Calculated properties

When *CCHCCHCH(C)O + *O → *CCHCCCH(C)O + *OH on Ru(10-15) is calculated with harmonic transition-state theory on optB88-vdW//rev-vdW-DF2 (remark: the same calculation in rev-vdW-DF2 missed its lab check on barriers), the log10 of the forward rate constant in s⁻¹ (200 °C, per site at unit coverages) is -4.8, the log10 of the forward rate constant in s⁻¹ (300 °C, per site at unit coverages) is -1.6, the log10 of the forward rate constant in s⁻¹ (400 °C, per site at unit coverages) is 0.8 and the log10 of the backward rate constant in s⁻¹ (300 °C, per site at unit coverages) is 2.7.
When H2 adsorbed on amorphous Al₂O₃ with an OH density of 7.2 per nm², holding the product of O-H* + MoOCl₄ → O-MoOCl₃* + HCl (simulation cell cross-section 1.11 nm²) is calculated with r2SCAN+rVV10 (remark: one patch of a glass that a learned potential made; the slab has a lower form), the shortest distance from the molecule's H to the surface's Al is 2.48 Å and the net Bader charge of the adsorbed molecule is 0.00 e.
When a C atom (in a molecule with no bond to the surface; bonded to 3 H and C) of intact adsorbed Si(nPr)(OMe)3 on amorphous SiO2 with 4.1 Si-CH3 per nm² (coverage 0.69 per nm²) is calculated with r2SCAN on r2SCAN+rVV10 geometries (remark: one small patch, and a learned potential made the glass), the Bader charge of C (ground state) is 0.01 e, the Bader charge of C (with the core hole, counting its charge) is -1.11 e and the adsorbate's gain of Bader electrons with the core hole (which overstates the charge transfer) is 0.04.
We ran PBEsol on rescaled r2SCAN geometries on the Al-F pair (Al on Cu's site and F on Cu's site) in cubic copper (Fm-3m) (108-atom host supercell) (remark: not checked against measurements; only an order of magnitude, with no vibrational entropy) and found that its log10 of the equilibrium pairing constant (the pairs' concentration over the product of the lone atoms', all per host atom, in dilute solution at 100 °C) is 5.7 and its log10 of the equilibrium pairing constant (the pairs' concentration over the product of the lone atoms', all per host atom, in dilute solution at 400 °C) is 3.0.
When the reaction Ru(tmm)(CO)3 → Ru(tmm)(CO)2* + CO (Ru(tmm)(CO)3 = tricarbonyl(trimethylenemethane)ruthenium) at a full inhibitor layer of trichloro(propyl)silane (bound by Si(nPr)Cl3 + H* → SiC3H7Cl2* + HCl; 2.6 per nm²) on amorphous Si₃N₄ with surface densities of 4.3 NH₂ and 4.3 NH per nm² (in-plane cell area 1.16 nm², pressure of the gas 10 Pa) is calculated with transition-state theory on optB88-vdW//r2SCAN+rVV10 (remark: not checked against measurements; its edge-sharing tetrahedra may be unusually reactive; one patch of a glass that a learned potential made; the slab has a lower form; with estimated vibrations), the log10 of the rate constant of desorption of the gaseous product in s⁻¹ (250 °C) is 12.9.
We ran PBEsol + non-self-consistent spin-orbit coupling on rescaled r2SCAN geometries on a free-standing 0.7 nm thick (110) film of Nb (Im-3m) (3 atomic layers) and found that its density of states at the Fermi level is 1.27 states/(eV atom).
When cubic Li₂PtIn (F-43m) ((001) single crystal, transport along [110], fully diffuse surface scattering (p = 0)) is calculated with r2SCAN + a Boltzmann size-effect model (remark: not checked against measurements; its bulk resistivity comes from a calculation that missed its lab check), the square-wire resistivity at 295 K (5 nm wide) is 27.2 μΩ cm, the square-wire resistivity at 295 K (10 nm wide) is 17.8 μΩ cm and the square-wire resistivity at 295 K (20 nm wide) is 13.1 μΩ cm.
When C replacing N in c-boron nitride (charge state -1) is calculated with r2SCAN (remark: such values missed their lab check), the initial-state N 1s binding-energy shift from the perfect crystal (mean over 12 atoms 2.6 Å from the defect's centre) is -0.82 eV.
We ran DD-PBE0 on HSE06 geometries on B on C's site in 3C-SiC (F-43m) (3C polytype, charge 0, spin 1/2, about C1 symmetry, nucleus: Si with 3 C at 1.89 to 1.90 Å and 1 B at 1.92 Å, 1.92 Å from the atom with the most spin) (remark: the isotropic part lacks core polarization) and found that its isotropic ²⁹Si hyperfine coupling a is 18.8 MHz and its axial ²⁹Si hyperfine coupling b (A∥ = a + 2b) is -0.12 MHz.
When a Zn atom (neighbours O at 1.90, 1.98 and 2.03 Å; H at 1.82 Å; nearest metal Zn at 3.02 Å; 1.82 Å from the defect) at an O vacancy holding one H (charge +1; as H on metal; the missing O was bonded to 2 In and 2 Zn; nearest metals Zn at 1.8 Å, Zn at 1.9 Å, In at 2.0 Å, In at 2.6 Å and In at 3.7 Å) in amorphous In-Ga-Zn-O (In:Ga:Zn = 4:2:3) is calculated with LAK on r2SCAN geometries (remark: such values missed their lab check; a learned potential made the glass), the quadrupole coupling C_Q of ⁶⁷Zn is 24.2 MHz and the field-gradient asymmetry η is 0.52.
When an O atom (of a hydroxyl; neighbours Zn at 1.90 Å (which has 4 O), In at 2.12 Å (5 O); H at 0.992 Å; 0.99 Å from the defect) at interstitial H (charge -1; as a hydroxyl; nearest metals Zn at 2.5 Å, In at 2.7 Å, In at 2.7 Å, Ga at 2.9 Å and Ga at 3.6 Å) in amorphous InGaZnO4 of low density (4.75 g/cm³) is calculated with LAK on r2SCAN geometries (remark: such values missed their lab check; a learned potential made the glass; it may ionize in a larger cell; metals trap two of the electrons, and in HSE06 such forms are almost never as stable as charge +1), the quadrupole coupling C_Q of ¹⁷O is 6.06 MHz and the field-gradient asymmetry η is 0.80.
When one Cu atom on free-standing monolayer 1H-MoS2 with a vacancy of one Mo and all its six S neighbours is calculated with HSE06+rVV10 on r2SCAN+rVV10 geometries (remark: the same calculation in r2SCAN+rVV10 missed its lab check; the empty opening is metastable), the binding energy (at its deepest site, against the free atom, positive if bound) is 4.40 eV and the energy relative to an adatom on the pristine sheet (at its deepest site) is -3.03 eV.
When the removal of one surface atom as Ru(g) on bare RuAl(110) surface (1.00 nm^2 surface supercell) is calculated with RPBE//r2SCAN+rVV10 (remark: not checked against measurements; an upper bound; r2SCAN+rVV10's magnetism here may be an artefact), the removal energy (at the easiest site found, with any ligands taken from the surface) is 6.73 eV.
We ran LAK on antiperovskite Ti₃AlN (geometry optimized at the r²SCAN level) (remark: the lattice has imaginary phonons at 295 K in one or more functionals) and found that its product ρλ of resistivity and mean free path (constant mean free path) is 20.0 ×10⁻¹⁶ Ω m².
When the gas-phase reaction Mo(CH2CHCH2)4 → Mo(CH2CHCH2)2 + CH2CHCH2CH2CHCH2 is calculated with ωB97M(2)//PBE0-D3(BJ) (remark: not checked against measurements; far from the other functionals; a ground state's spin is unsure), the reaction enthalpy at 298 K is 271.3 kJ/mol.
We ran optB86b-vdW on r2SCAN geometries on dissolved Ti in hexagonal tantalum disilicide (P6₂22) (rich conditions defined by equilibrium with the elemental solids or by vacancy formation energies falling to zero, other intermetallic or compound phases disregarded) (remark: the same calculation in r2SCAN missed its lab check; this route is in doubt) and found that its equilibrium activation energy of diffusion by Ta vacancies, from its most stable site (Ta-rich) is 8.46 eV and its equilibrium activation energy of diffusion by Ta vacancies, from its most stable site (Si-rich) is 7.10 eV.
We ran r2SCAN+rVV10 on polar orthorhombic (Pca21) Hf0.5Zr0.5O2 with Ti on 12.5% of the cation sites (stress-free, one quasi-random Hf14Zr14Ti4O64 cell, single domain, axis 1 the long one and 3 along the polarization as counted from fluorite) (remark: not checked against measurements; uncertain, as one strain is very soft) and found that its piezoelectric constant d31 is -10.4 pm/V, its piezoelectric constant d32 is -2.9 pm/V, its piezoelectric constant d15 is -7.0 pm/V and its piezoelectric constant d24 is 7.7 pm/V.
When a Zn atom (bonded to 4 O; 3.92 Å from the defect) at interstitial H (charge -1; as H on metal; nearest metals Zn at 1.7 Å, Zn at 1.8 Å, In at 2.1 Å, Zn at 3.1 Å and Zn at 3.7 Å) in a-InZnO (In:Zn = 1:2) is calculated with r2SCAN (remark: not checked against measurements; a learned potential made the glass; usually not the lowest form at this charge; without the cell's charged background, about 0.2 eV higher per unit of positive charge; with the core hole its sign may differ), the initial-state Zn 1s binding-energy shift (relative to its element's mean in the defect-free film) is -0.33 eV and the initial-state Zn 1s binding-energy shift (relative to the same atom without the defect) is -0.06 eV.
We ran rev-vdW-DF2 on the dissociation of adsorbed SiF₂I into adsorbed SiFI and adsorbed F on the Si-terminated (021) surface of C49-TiSi₂ (indexed with a < c < b) (remark: not checked against measurements; a pose with a barely broken bond is lower) and found that its reaction energy (each species adsorbed separately) is -0.09 eV.
We ran DD-r2SCAN on Cu replacing Hf in monoclinic hafnium oxide (P2₁/c) (spin magnetic moments of 1 and 2 μB in charge states 0 and -1, respectively, metastable in charge state 0) (remark: the same atoms are lower as another defect; may be a broken-symmetry spin state; the spin is unsure; from an extrapolated curve; such values missed their lab check) and found that its relaxation energy (charge 0, from the geometry of charge -1) is 1.12 eV and its Huang Rhys factor (charge 0, from the geometry of charge -1) is 33.
When Dy:HfO₂ in the antipolar Pbca phase, 6.25 cation% Dy, with compensating V_O on 1.56% of O sites (no applied stress, one SQS realization with cell contents Hf₃₀Dy₂O₆₃) is calculated with r2SCAN+rVV10, the effective coordination number of Dy is 6.9, the mean bond length of Dy is 2.293 Å, the effective coordination number of Hf is 6.7, the mean bond length of Hf is 2.127 Å, the effective coordination number of O is 3.4 and the mean bond length of O is 2.132 Å.
We ran ωB97M-V//r2SCAN+rVV10 on the ligand transfer F* + AlCl(CH3)2 → Cl* + AlF(CH3)2, which hands Cl to a top Ga atom (originally bonded to 3 F and 2 O; already with 2 Cl in place of as many F) on fluorinated β-Ga2O3(010), with 11.6 F per nm² (1.37 nm² cell) (remark: not checked against measurements; the surface is metastable, as it has a lower form) and found that its adsorption energy before reaction (negative if bound) is -2.16 eV.
When the reaction Ir(EtCp)(CO)2* → Ir(cyclo[C(CHCH3)CHCHCHCH])(CO)2* + H* on Ir(111) is calculated with RPBE//rev-vdW-DF2, the activation barrier from the adsorbed reactant is 0.62 eV and the energy of the transition state relative to the gas-phase reactant is -0.47 eV.
We ran HISS on O at an interstitial site in amorphous Ga-Zn oxide (Ga:Zn = 5:1 at. ratio) (at a site where it rests at charge 0 as a peroxide ion, with O bonded to Zn at 2.05 Å, Ga at 2.11 Å, Ga at 2.34 Å, and O bonded to Ga at 1.83 Å) (remark: a learned potential made the glass; not checked against measurements, and a related check on crystals missed; one site in one model) and found that its transition level below conduction band (0/-2) is 2.03 eV and its transition level above valence band (0/-2) is 2.42 eV.